[HSE06] BiP5 [P-1]: calculated direct band gap = 0.22 eV, calculated band-gap energy (incl. SOC) = 0.10 eV
[r2SCANh] CoO6Y3 [Cmc2_1]: calculated direct band gap = 2.52 eV, density = 5.31 g/cm³, decomposition energy ΔEd (compound minus competing phases) = 24 meV per atom